| formula | symmetry | theory | E_form [eV/atom] |
|---|---|---|---|
| cesium magnesium chloride | R3̄m | PBEsol | -2.04 |